Computed values

compound, symmetry, functional, incompressibility [GPa]
BaSr4Ni, C2/c, r²SCAN, 12
cubic perovskite LiBaH3, -, r²SCAN, 39